compound; case; functional; remark; Gibbs free energy increase at 25 °C between the two points that define the ωB97M-V barrier [kJ/mol]
the aqueous cleavage of the Si-O bond of SiF-O at a corner of the cube Si8O12, whose other corners bear H (a cluster model of SiO2) by HF; 3 further explicit waters, etchant at 1 mol/L, associative path; B3LYP-D4/C-PCM; this method missed its lab check; 64.1